- WMoSe$_2$Te$_2$, two-dimensional structure: DFT-PBEsol (remark: doubtful: the gap is so narrow that the bands may be crossed or inverted) calculated smallest direct gap 0.365 eV
- HfZrO4 in P-4m2, +2.4% uniaxial strain along [001], other dimensions held: DFT-PBEsol calculated smallest direct gap 4.351 eV
- Cs$_2$TiCl$_6$ in Fm-3m: DFT-r2SCAN calculated smallest direct gap 2.576 eV
- WNiSi in Amm2, at 6 GPa: PET-OMAD-S (machine-learned potential) average volume per atom 12 A^3/atom